Formula	Symmetry	Method	Remark	Bulk modulus [GPa]	experiment
TiNi4Zn2Ge	P4/mmm	HSE06	-	168	-
AlB2-type TiB2	P6/mmm	PBEsol	-	265	bulk modulus = 251 GPa (298 K, adiabatic)
La1 Na2 Sb1 Se4	P2/m	PET-MAD-S 1.6 (machine-learned potential)	-	36	-
Cr1 Ni1 Sb2	P6₃/mmc	PBEsol	not the ground state	78	-
Fe2 In1	P-3m1	PBEsol	-	148	-
Co4AgIr	P4/mmm	PET-OMat-S (machine-learned potential)	-	158	-
Co5PbGe	P4/mmm	MACE-MPA-0 (machine-learned potential)	-	151	-
Ni1 Ru7	Pmmm	MACE-MPA-0 (machine-learned potential)	-	292	-